First-principles data

Mg(HSeO3)2 (space group P21/c), electrons by r2SCAN + spin-orbit coupling → Seebeck coefficient at 300 K (doping 1e+18 per cm³) -585 μV/K, Seebeck coefficient at 300 K (doping 1e+19 per cm³) -388 μV/K, Seebeck coefficient at 300 K (doping 1e+20 per cm³) -199 μV/K, Seebeck coefficient at 300 K (doping 1e+21 per cm³) -63 μV/K
rhombohedral Ge2O3 (space group #148), n-type carriers by r2SCAN + spin-orbit coupling → Seebeck coefficient at 300 K (doping 1e+18 per cm³) -684 μV/K, Seebeck coefficient at 300 K (doping 1e+19 per cm³) -485 μV/K, Seebeck coefficient at 300 K (doping 1e+20 per cm³) -288 μV/K, Seebeck coefficient at 300 K (doping 1e+21 per cm³) -101 μV/K